Relaxed structures from a DFT study of C on Si's site near the interface of SiO2 on 4H-SiC(1-100)

They can include metastable forms and reference structures, such as a clean host or a free molecule. Learned potentials proposed many of the starting structures, and made any amorphous part.

A periodic cell (C81H4O69Si111, charge +3, net moment 1 μB), relaxed in r2SCAN:
265
Lattice="12.3112 0 0 0 10.0772 0 -0.1149 0.7693 25.09" pbc="T T T"
Si 7.616 5.12 0.148
C 7.812 7.032 0.146
C 4.627 7.18 0.146
Si 4.526 5.262 0.159
C 1.483 7.172 0.231
H 3.036 10.024 0.172
Si 10.736 5.094 0.321
Si 1.479 5.279 0.299
C 10.727 6.995 0.326
C 6.077 4.567 1.045
Si 6.092 2.679 1.136
Si 3.024 2.774 1.111
C 9.146 4.524 1.122
Si 3.054 7.758 1.134
Si 6.147 7.781 1.09
Si 12.291 2.64 1.152
Si 9.177 2.676 1.227
C 12.295 4.53 1.167
C 3.034 4.669 1.181
Si 9.209 7.792 1.238
Si 12.289 7.772 1.194
C 3.043 9.623 1.195
C 6.175 9.648 1.159
C 12.228 9.635 1.189
C 9.194 9.651 1.178
Si 1.497 0.19 2.043
Si 4.586 0.199 2.026
C 1.525 2.082 2.03
C 4.549 2.093 2.004
Si 7.658 0.188 2.101
Si 10.726 0.187 2.104
C 7.63 2.076 2.075
C 10.74 2.075 2.075
Si 3.038 5.24 2.942
Si 6.105 5.204 2.87
Si 9.172 5.196 2.908
Si 12.272 5.191 2.941
C 3.047 7.13 2.918
C 6.149 7.106 2.859
C 9.2 7.097 2.942
C 12.269 7.092 2.936
Si 1.505 2.698 3.815
Si 4.564 2.7 3.798
Si 7.645 2.695 3.836
Si 10.734 2.694 3.839
C 1.501 4.588 3.837
C 4.58 4.591 3.802
C 7.639 4.585 3.801
C 10.718 4.583 3.815
Si 1.503 7.741 3.826
Si 4.59 7.746 3.793
Si 7.652 7.733 3.83
C 1.492 9.627 3.822
C 4.592 9.632 3.806
Si 10.743 7.73 3.851
C 7.666 9.614 3.853
C 10.729 9.613 3.859
Si 3.039 0.177 4.705
Si 6.115 0.179 4.718
Si 9.196 0.175 4.749
Si 12.273 0.177 4.733
C 3.037 2.071 4.703
C 6.106 2.07 4.699
C 9.193 2.07 4.728
C 12.274 2.073 4.717
Si 1.49 5.215 5.612
Si 4.577 5.214 5.581
Si 7.648 5.213 5.587
Si 10.723 5.213 5.598
C 1.49 7.11 5.604
C 4.587 7.112 5.574
C 7.66 7.105 5.595
C 10.73 7.104 5.615
Si 3.03 2.693 6.475
Si 6.113 2.691 6.468
Si 9.198 2.693 6.504
Si 12.264 2.696 6.492
C 3.039 4.582 6.491
C 6.109 4.578 6.466
C 9.193 4.581 6.488
C 12.255 4.585 6.502
Si 3.037 7.731 6.476
Si 6.12 7.732 6.479
Si 9.194 7.732 6.504
Si 12.262 7.732 6.513
C 3.036 9.619 6.484
C 6.123 9.618 6.49
C 9.202 9.619 6.52
C 12.268 9.619 6.508
C 4.578 2.063 7.34
C 1.486 2.067 7.369
C 7.652 2.064 7.372
C 10.739 2.075 7.415
Si 4.577 10.248 7.364
Si 7.657 10.25 7.388
Si 1.495 10.251 7.386
Si 10.739 10.254 7.415
Si 6.105 5.206 8.233
C 6.129 7.1 8.248
Si 3.032 5.207 8.276
Si 9.194 5.212 8.267
Si 12.245 5.213 8.286
C 3.03 7.101 8.251
C 9.192 7.104 8.282
C 12.245 7.106 8.301
Si 1.473 2.687 9.139
Si 4.574 2.684 9.094
Si 7.652 2.686 9.141
C 7.64 4.573 9.102
Si 4.583 7.713 9.114
C 4.585 9.599 9.135
Si 10.742 2.701 9.204
C 1.472 4.574 9.156
C 4.592 4.57 9.163
C 10.712 4.592 9.224
Si 1.489 7.73 9.156
Si 7.658 7.73 9.16
Si 10.704 7.734 9.209
C 1.489 9.617 9.166
C 7.668 9.614 9.173
C 10.742 9.622 9.201
C 3.037 2.032 9.936
C 6.098 2.044 9.994
Si 3.046 10.215 10.026
Si 6.113 10.236 10.017
C -0.025 2.085 10.134
C 9.186 2.063 10.057
Si -0.031 10.259 10.105
Si 9.207 10.258 10.07
Si 7.633 5.204 10.842
Si 1.461 5.223 10.925
C 1.483 7.114 10.929
C 4.599 7.09 10.867
Si 4.614 5.199 10.967
Si 10.701 5.236 11.03
C 7.653 7.107 10.961
C 10.664 7.134 11.046
Si 3.024 2.695 11.633
Si 6.043 2.656 11.746
C 3.015 4.576 11.75
Si 9.206 2.66 11.832
C 6.193 4.534 11.85
C 9.101 4.539 11.796
Si 3.073 7.683 11.772
Si 6.083 7.731 11.776
Si -0.046 7.751 11.83
C 3.067 9.556 11.804
C 6.127 9.654 11.838
C 12.245 4.636 11.947
Si 9.114 7.82 11.895
C -0.023 9.613 11.9
C 9.214 9.673 11.88
Si -0.025 2.745 11.952
C 4.499 2.079 12.62
C 1.614 2.037 12.69
C 7.591 2.084 12.708
Si 1.564 10.206 12.715
Si 4.557 10.262 12.712
Si 7.655 10.272 12.713
C 10.73 2.057 12.765
Si 10.78 10.261 12.835
O 8.677 5.039 13.125
O 3.22 6.919 13.218
O 12.233 7.104 13.33
O 6.047 7.528 13.379
Si 7.14 4.5 13.511
Si 2.967 5.33 13.46
Si 0.065 5.506 13.64
O 8.835 7.646 13.671
H 10.67 2.46 13.788
O 7.349 2.883 13.898
O 2.121 2.489 13.985
H 4.593 9.837 14.122
Si 3.763 2.781 14.168
O 1.544 5.214 14.202
O 1.752 9.72 14.237
O 3.987 4.409 14.325
O 7.752 9.562 14.265
O 10.808 9.704 14.381
C 8.23 8.384 14.534
O 11.361 5.136 14.83
O 6.527 5.204 14.775
O 4.269 2.124 15.523
O 2.946 7.797 15.73
O 8.087 7.965 15.739
Si 1.875 9.021 15.692
Si 11.345 9.448 15.914
O 0.355 8.514 15.996
Si 11.426 4.775 16.413
Si 6.189 5.216 16.357
O 11.068 3.204 16.529
O 11.753 0.763 16.573
O 5.231 6.502 16.565
O 10.166 8.825 16.811
O 2.385 10.147 16.751
Si 4.095 7.594 16.875
Si 4.299 2.899 16.956
O 5.604 3.839 16.973
O 7.637 5.299 17.009
O 3.075 3.942 17.11
O 0.581 5.023 17.084
O 10.293 5.598 17.201
O 4.723 9.091 17.165
Si 8.68 8.474 17.292
Si 11.818 2.094 17.433
O 1.032 2.528 17.722
Si 1.64 4.027 17.828
Si 3.665 10.212 17.763
O 7.813 9.707 17.911
O 4.259 1.634 17.973
Si 8.873 5.585 17.964
O 3.276 7.17 18.215
O 8.643 7.196 18.292
O 11.113 2.005 18.873
O 8.858 4.415 19.1
O 3.212 9.652 19.219
O 1.879 4.441 19.367
Si 8.009 10.247 19.477
Si 3.321 8.064 19.568
O 9.572 9.793 19.618
O 7.891 1.819 19.744
O 4.784 7.792 20.196
Si 8.573 3.277 20.255
O 11.664 8.16 20.349
O 6.998 9.339 20.423
Si 11.319 2.154 20.473
O 2.055 7.658 20.463
Si 10.668 9.395 20.733
Si 1.23 4.362 20.841
O 0.241 3.084 20.923
O 9.945 2.834 20.992
Si 6.11 8.092 21.048
O 11.522 0.654 21.071
O 0.39 5.744 21.068
Si 0.592 7.352 21.061
O 6.953 6.704 21.214
O 7.791 4.177 21.398
O 2.441 4.139 21.931
O 9.665 8.994 21.943
Si 7.787 5.635 22.114
O 9.24 6.407 22.334
O 5.558 8.367 22.548
O 0.575 7.902 22.583
Si 9.365 7.871 23.006
O 2.945 8.921 23.105
Si 2.741 4.494 23.471
Si 1.409 8.785 23.625
Si 4.487 8.925 23.595
O 4.091 5.409 23.747
O 7.302 5.458 23.674
O 0.783 10.301 23.692
O 4.94 10.498 23.752
O 7.64 0.875 23.857
O 10.492 0.855 23.889
O 1.456 5.411 23.897
O 8.025 8.244 23.928
H 10.684 5.461 23.998
O 10.585 8.143 24.074
Si 11.986 1.036 24.549
Si 6.164 1.113 24.543
Si 9.066 1.199 24.583
O 2.856 3.253 24.561
O 5.965 2.72 24.748
O -0.101 2.653 24.763
O 9.07 2.817 24.813

A periodic cell (C81H4O69Si111, charge +4), relaxed in r2SCAN:
265
Lattice="12.3112 0 0 0 10.0772 0 -0.1149 0.7693 25.09" pbc="T T T"
Si 7.617 5.111 0.136
C 7.844 7.023 0.112
C 4.634 7.187 0.139
Si 4.523 5.268 0.152
C 1.478 7.182 0.222
H 3.035 10.039 0.17
Si 10.733 5.088 0.312
Si 1.478 5.289 0.293
C 10.717 6.99 0.302
C 6.077 4.578 1.042
Si 6.091 2.688 1.136
Si 3.023 2.787 1.112
C 9.146 4.531 1.124
Si 3.05 7.773 1.133
Si 6.131 7.8 1.104
Si 9.176 2.683 1.23
Si 12.291 2.65 1.154
C 12.294 4.543 1.165
C 3.033 4.682 1.18
Si 9.205 7.819 1.245
Si 12.292 7.79 1.194
C 3.043 9.636 1.193
C 12.227 9.649 1.187
C 6.177 9.659 1.158
C 9.195 9.668 1.177
Si 1.497 0.205 2.045
Si 4.583 0.214 2.029
C 1.525 2.095 2.035
C 4.549 2.106 2.008
Si 7.657 0.204 2.105
Si 10.727 0.203 2.107
C 7.628 2.088 2.079
C 10.74 2.088 2.08
Si 6.103 5.216 2.867
Si 9.17 5.209 2.906
Si 12.269 5.204 2.938
Si 3.036 5.255 2.939
C 3.046 7.145 2.915
C 6.148 7.119 2.86
C 9.198 7.111 2.935
C 12.266 7.106 2.93
Si 1.505 2.714 3.822
Si 4.564 2.715 3.803
Si 7.643 2.711 3.84
Si 10.732 2.71 3.844
C 1.498 4.604 3.836
C 4.578 4.607 3.799
C 7.637 4.601 3.798
C 10.716 4.599 3.813
Si 7.65 7.75 3.831
Si 10.744 7.748 3.849
Si 1.503 7.758 3.825
Si 4.585 7.764 3.795
C 1.492 9.643 3.825
C 4.592 9.648 3.809
C 7.665 9.63 3.855
C 10.728 9.63 3.861
Si 3.04 0.195 4.71
Si 6.115 0.197 4.723
Si 12.273 0.195 4.736
C 3.039 2.088 4.713
C 6.105 2.087 4.707
C 9.191 2.086 4.735
C 12.272 2.09 4.725
Si 9.195 0.192 4.751
Si 1.486 5.232 5.611
Si 4.572 5.232 5.577
Si 7.645 5.23 5.583
Si 10.721 5.23 5.595
C 1.49 7.128 5.603
C 4.584 7.13 5.574
C 7.658 7.122 5.593
C 10.73 7.121 5.61
Si 3.034 2.712 6.488
Si 6.11 2.711 6.477
Si 9.192 2.712 6.51
Si 12.267 2.716 6.499
C 3.032 4.601 6.486
C 6.104 4.597 6.459
C 9.189 4.599 6.482
C 12.249 4.604 6.503
Si 3.037 7.751 6.478
Si 6.118 7.752 6.474
Si 9.195 7.751 6.492
Si 12.263 7.751 6.507
C 3.038 9.639 6.492
C 6.122 9.637 6.496
C 9.199 9.638 6.523
C 12.267 9.638 6.512
C 1.486 2.087 7.379
C 4.584 2.083 7.364
C 7.65 2.083 7.391
C 10.732 2.093 7.425
Si 1.496 10.27 7.39
Si 4.582 10.269 7.373
Si 7.656 10.271 7.392
Si 10.737 10.27 7.414
Si 6.09 5.23 8.218
C 6.128 7.124 8.246
Si 3.022 5.228 8.265
Si 9.187 5.232 8.252
Si 12.242 5.235 8.284
C 3.031 7.124 8.257
C 9.195 7.126 8.267
C 12.246 7.127 8.299
Si 1.482 2.708 9.146
Si 4.582 2.703 9.124
C 4.574 4.59 9.143
C 7.63 4.585 9.074
Si 4.587 7.744 9.118
Si 7.665 7.759 9.137
C 4.591 9.629 9.149
Si 7.632 2.707 9.157
Si 10.764 2.728 9.2
C 1.463 4.596 9.155
C 10.697 4.611 9.226
Si 1.491 7.751 9.157
Si 10.705 7.754 9.189
C 1.49 9.638 9.173
C 7.668 9.649 9.185
C 10.741 9.646 9.207
C 3.038 2.055 9.955
Si 3.048 10.237 10.03
C -0.024 2.106 10.142
C 6.113 2.074 10.078
C 9.18 2.096 10.096
Si -0.027 10.277 10.107
Si 6.114 10.253 10.058
Si 9.21 10.272 10.079
Si 7.595 5.221 10.782
Si 1.446 5.242 10.922
Si 4.56 5.232 10.918
C 1.482 7.132 10.936
C 4.598 7.113 10.874
C 7.673 7.124 10.917
Si 10.691 5.263 11.025
C 10.673 7.148 11.026
Si 3.016 2.713 11.654
C 2.991 4.596 11.748
Si 6.021 2.764 11.83
Si 9.373 2.787 11.78
C 6.124 4.614 11.8
Si 3.075 7.709 11.769
Si 6.111 7.692 11.783
Si -0.044 7.771 11.829
C 3.064 9.579 11.807
C 8.986 4.593 11.857
C 12.217 4.654 11.947
Si 9.141 7.812 11.865
C -0.027 9.633 11.906
C 6.108 9.583 11.857
C 9.227 9.67 11.882
Si -0.001 2.764 11.957
C 1.605 2.05 12.716
C 4.489 2.095 12.664
Si 7.643 10.134 12.712
Si 1.569 10.217 12.724
Si 4.553 10.265 12.721
C 10.72 2.073 12.79
Si 10.784 10.261 12.851
C 7.403 1.947 13.005
O 8.504 5.141 13.105
O 3.257 6.945 13.216
O 6.319 6.959 13.258
O 12.19 7.126 13.326
Si 6.817 5.38 13.351
Si 2.946 5.362 13.455
Si 0.036 5.532 13.64
O 8.949 7.619 13.657
H 10.675 2.49 13.807
O 2.1 2.508 14.019
O 7.774 2.486 14.043
H 4.595 9.811 14.126
Si 3.736 2.806 14.211
O 1.52 5.267 14.185
O 1.764 9.695 14.232
O 3.94 4.436 14.336
O 7.728 9.433 14.258
O 10.807 9.728 14.399
C 8.305 8.305 14.538
O 6.475 4.821 14.785
O 11.339 5.134 14.823
O 4.299 2.151 15.543
O 2.943 7.744 15.726
O 8.179 7.872 15.73
Si 1.886 8.981 15.683
Si 11.362 9.43 15.928
O 0.361 8.481 15.974
Si 11.434 4.742 16.403
Si 6.186 5.109 16.355
O 11.101 3.163 16.483
O 5.24 6.43 16.463
O 11.789 0.726 16.603
O 2.408 10.107 16.731
O 10.191 8.798 16.826
O 7.652 5.299 16.942
Si 4.112 7.518 16.851
Si 4.31 2.859 17.013
O 5.615 3.796 17.106
O 3.085 3.903 17.146
O 0.594 4.993 17.061
O 4.736 9.018 17.143
O 10.302 5.54 17.214
Si 8.712 8.428 17.311
Si 11.829 2.075 17.434
O 1.036 2.508 17.748
Si 1.64 4.009 17.841
Si 3.683 10.141 17.751
Si 8.865 5.537 17.944
O 7.814 9.654 17.892
O 4.272 1.56 17.98
O 3.325 7.076 18.203
O 8.658 7.146 18.298
O 11.091 2.015 18.859
O 8.807 4.364 19.071
O 3.214 9.568 19.193
O 1.853 4.448 19.375
Si 8.003 10.21 19.459
Si 3.331 7.985 19.552
O 9.569 9.759 19.592
O 7.877 1.777 19.731
Si 8.55 3.238 20.242
O 4.784 7.735 20.207
O 11.672 8.142 20.326
O 2.057 7.588 20.441
O 6.995 9.302 20.405
Si 11.305 2.144 20.461
Si 10.675 9.376 20.703
Si 1.209 4.351 20.85
O 0.225 3.071 20.925
O 9.925 2.809 20.983
Si 6.11 8.063 21.044
O 11.518 10.716 21.043
O 0.363 5.726 21.094
Si 0.591 7.33 21.052
O 6.961 6.683 21.221
O 7.781 4.147 21.389
O 2.427 4.128 21.934
O 9.675 8.973 21.921
Si 7.787 5.602 22.106
O 9.244 6.376 22.327
O 5.569 8.366 22.545
O 0.576 7.915 22.565
Si 9.372 7.846 22.97
O 2.95 8.924 23.098
Si 2.736 4.496 23.468
Si 1.411 8.795 23.609
Si 4.492 8.932 23.582
O 4.088 5.414 23.743
O 7.307 5.436 23.669
O 0.784 10.31 23.688
O 4.944 10.503 23.746
O 7.642 0.878 23.857
O 10.494 0.861 23.886
O 1.455 5.419 23.894
O 8.045 8.24 23.921
H 10.682 5.451 23.99
O 10.567 8.143 24.07
Si 11.988 1.048 24.544
Si 6.164 1.123 24.537
Si 9.068 1.211 24.577
O 2.853 3.26 24.566
O 5.966 2.729 24.749
O -0.102 2.664 24.765
O 9.07 2.827 24.815

A periodic cell (C81H4O69Si111, charge +2), relaxed in r2SCAN:
265
Lattice="12.3112 0 0 0 10.0772 0 -0.1149 0.7693 25.09" pbc="T T T"
Si 7.618 5.164 0.179
Si 4.522 5.278 0.168
C 7.753 7.068 0.205
C 1.484 7.182 0.231
C 4.599 7.192 0.15
H 3.027 10.034 0.179
Si 10.743 5.142 0.344
Si 1.472 5.292 0.307
C 10.737 7.035 0.369
Si 6.155 7.773 1.047
Si 6.089 2.693 1.14
Si 3.02 2.783 1.126
C 9.146 4.541 1.128
C 6.069 4.576 1.051
Si 3.048 7.763 1.121
Si 9.177 2.697 1.228
Si 12.288 2.651 1.161
C 12.293 4.536 1.174
C 3.027 4.677 1.185
Si 9.207 7.758 1.193
Si 12.276 7.76 1.175
C 3.035 9.631 1.203
C 12.227 9.638 1.196
C 6.16 9.656 1.163
C 9.185 9.653 1.183
Si 1.49 0.195 2.041
Si 4.586 0.204 2.021
C 1.52 2.088 2.042
C 4.545 2.102 2.013
Si 7.657 0.19 2.088
Si 10.715 0.186 2.094
C 7.626 2.086 2.076
C 10.735 2.08 2.081
Si 6.1 5.218 2.866
Si 9.171 5.212 2.908
Si 12.272 5.201 2.941
Si 3.034 5.252 2.941
C 3.042 7.14 2.918
C 6.138 7.117 2.854
C 9.198 7.108 2.948
C 12.276 7.102 2.941
Si 1.504 2.707 3.82
Si 4.562 2.71 3.799
Si 7.641 2.706 3.83
Si 10.73 2.704 3.837
C 1.498 4.596 3.843
C 4.574 4.6 3.804
C 7.634 4.593 3.801
C 10.717 4.59 3.818
Si 1.5 7.748 3.816
Si 7.653 7.736 3.801
Si 10.738 7.732 3.827
Si 4.592 7.753 3.774
C 1.49 9.636 3.831
C 4.586 9.641 3.812
C 7.659 9.623 3.853
C 10.725 9.621 3.861
Si 3.039 0.185 4.699
Si 6.115 0.186 4.707
Si 9.191 0.181 4.734
Si 12.268 0.184 4.723
C 3.036 2.08 4.715
C 6.103 2.08 4.707
C 9.188 2.078 4.734
C 12.268 2.082 4.727
Si 1.488 5.226 5.606
Si 4.57 5.227 5.57
Si 7.643 5.226 5.572
Si 10.722 5.225 5.585
C 1.491 7.121 5.609
C 4.582 7.124 5.574
C 7.654 7.117 5.589
C 10.732 7.115 5.61
Si 3.033 2.704 6.479
Si 6.108 2.703 6.466
Si 9.189 2.705 6.498
Si 12.265 2.709 6.491
C 3.031 4.593 6.49
C 6.103 4.59 6.459
C 9.188 4.592 6.481
C 12.248 4.596 6.505
Si 3.038 7.743 6.468
Si 6.119 7.744 6.46
Si 9.193 7.742 6.475
Si 12.261 7.743 6.496
C 3.036 9.632 6.493
C 6.12 9.63 6.494
C 9.197 9.631 6.52
C 12.265 9.631 6.512
C 1.483 2.08 7.378
C 4.583 2.075 7.361
C 7.648 2.075 7.388
C 10.729 2.085 7.426
Si 1.494 10.262 7.378
Si 4.581 10.261 7.362
Si 7.654 10.262 7.379
Si 10.735 10.261 7.401
Si 6.09 5.223 8.208
Si 9.187 5.226 8.242
C 6.127 7.117 8.245
Si 3.023 5.221 8.258
Si 12.242 5.228 8.276
C 3.032 7.118 8.259
C 9.194 7.119 8.264
C 12.246 7.12 8.3
Si 1.481 2.7 9.137
Si 4.583 2.695 9.113
Si 7.63 2.699 9.146
C 4.575 4.583 9.142
C 7.63 4.578 9.071
Si 1.491 7.744 9.149
Si 4.587 7.736 9.111
Si 7.665 7.752 9.127
C 4.59 9.621 9.147
Si 10.762 2.722 9.193
C 1.462 4.589 9.155
C 10.696 4.604 9.226
Si 10.704 7.747 9.179
C 1.488 9.631 9.171
C 7.667 9.642 9.182
C 10.74 9.639 9.204
C 3.038 2.048 9.951
Si 3.048 10.23 10.02
Si 6.114 10.246 10.048
C -0.025 2.1 10.141
C 6.111 2.067 10.071
C 9.175 2.088 10.098
Si -0.029 10.27 10.097
Si 9.209 10.263 10.071
Si 7.598 5.214 10.774
Si 1.446 5.236 10.915
Si 4.564 5.226 10.911
C 1.483 7.126 10.936
C 4.598 7.106 10.872
C 7.673 7.118 10.915
Si 10.69 5.257 11.017
C 10.674 7.142 11.026
Si 3.017 2.705 11.645
C 2.992 4.589 11.744
Si 6.029 2.755 11.821
Si 9.367 2.781 11.779
C 6.128 4.607 11.797
C 8.994 4.591 11.849
Si 3.077 7.703 11.762
Si 6.112 7.686 11.777
Si -0.044 7.764 11.824
C 3.064 9.573 11.805
Si -0.002 2.758 11.949
C 12.217 4.648 11.947
Si 9.14 7.806 11.86
C -0.027 9.627 11.903
C 6.107 9.575 11.852
C 9.227 9.661 11.879
C 1.605 2.047 12.708
C 4.491 2.09 12.657
Si 7.642 10.136 12.701
Si 1.569 10.215 12.713
Si 4.555 10.26 12.711
C 10.722 2.068 12.784
Si 10.782 10.256 12.841
C 7.406 1.945 12.975
O 8.512 5.152 13.095
O 3.256 6.939 13.214
Si 6.826 5.377 13.341
O 6.32 6.953 13.255
O 12.194 7.12 13.326
Si 2.949 5.355 13.445
Si 0.04 5.525 13.636
O 8.945 7.626 13.67
H 10.675 2.482 13.801
O 2.104 2.504 14.014
O 7.815 2.501 14
H 4.592 9.812 14.119
Si 3.741 2.802 14.197
O 1.525 5.261 14.184
O 1.756 9.703 14.229
O 3.946 4.433 14.329
O 7.726 9.445 14.256
O 10.805 9.725 14.395
C 8.307 8.322 14.545
O 6.492 4.827 14.784
O 11.351 5.134 14.832
O 4.302 2.156 15.536
O 2.944 7.757 15.716
O 8.188 7.902 15.746
Si 1.886 8.993 15.678
Si 11.364 9.446 15.923
O 0.362 8.492 15.979
Si 6.193 5.122 16.349
Si 11.435 4.755 16.415
O 5.242 6.442 16.444
O 11.096 3.179 16.508
O 11.806 0.753 16.568
O 2.412 10.116 16.726
Si 4.116 7.531 16.838
O 10.197 8.836 16.84
Si 4.31 2.87 17.002
O 7.648 5.321 16.954
O 5.614 3.809 17.095
O 3.085 3.912 17.137
O 0.594 5.004 17.078
O 4.742 9.032 17.122
O 10.299 5.559 17.214
Si 8.718 8.461 17.332
Si 11.834 2.08 17.44
O 1.042 2.518 17.745
Si 3.689 10.148 17.745
Si 1.646 4.018 17.851
O 7.819 9.683 17.915
O 4.274 1.571 17.971
Si 8.864 5.556 17.958
O 3.333 7.087 18.186
O 8.666 7.167 18.302
O 11.107 1.986 18.863
O 8.808 4.377 19.074
O 3.227 9.572 19.183
O 1.881 4.443 19.382
Si 3.341 7.985 19.548
Si 8.006 10.225 19.499
O 9.569 9.763 19.614
O 7.887 1.799 19.766
O 4.802 7.734 20.175
Si 8.56 3.271 20.277
O 11.662 8.145 20.345
O 2.047 7.585 20.397
O 6.98 9.318 20.415
Si 11.317 2.135 20.47
Si 10.655 9.368 20.755
O 0.248 3.062 20.901
Si 1.224 4.352 20.86
O 9.952 2.835 20.976
O 0.369 5.724 21.07
Si 0.592 7.333 21.055
Si 6.106 8.065 21.067
O 11.514 10.714 21.058
O 6.954 6.687 21.229
O 7.816 4.191 21.417
O 2.431 4.133 21.947
O 9.644 8.992 21.948
Si 7.813 5.654 22.157
O 9.251 6.432 22.353
O 5.509 8.36 22.532
O 0.624 7.903 22.552
Si 9.371 7.898 23.073
O 2.934 8.957 23.101
Si 2.736 4.499 23.492
Si 1.402 8.792 23.633
Si 4.469 8.932 23.607
O 7.31 5.468 23.703
O 0.763 10.305 23.685
O 4.948 10.5 23.745
O 4.086 5.412 23.754
O 7.635 0.898 23.86
O 10.485 0.871 23.892
O 1.449 5.414 23.903
O 7.995 8.245 23.909
H 10.686 5.488 24.026
O 10.654 8.132 24.043
Si 11.976 1.037 24.562
Si 6.159 1.12 24.554
Si 9.059 1.205 24.6
O 2.849 3.255 24.574
O -0.101 2.656 24.773
O 5.951 2.729 24.753
O 9.069 2.827 24.819
